| Compound | System | Functional | d_P-Si (new bond, final state) [Å] | d_H-Si (new bond, final state) [Å] |
|---|---|---|---|---|
| otherwise H-covered Si(110) | reaction PH2C(CH3)3(g) → PHC(CH3)3* + H* (dissociative adsorption) at two bonded surface atoms (bare Si and bare Si), 1.25 nm² cell | r2SCAN+rVV10 | 2.28 | 1.49 |